DFT results

At the DFT-LDA level, Ag2CuInS4 (100) in I-4 (film thickness 8.4 Å) (remark: doubtful: it includes the strain energy of another functional's geometry) shows a specific surface energy of 0.59 J/m².
At the DFT-LDA level, a Sn-on-Si substitution (Sn(Si)) (site 2 of 3) in CoSi4 in P3_121 (1 out of 24) shows a N(E) within ~0.4 eV of E_F of 0.237 states/eV per atom.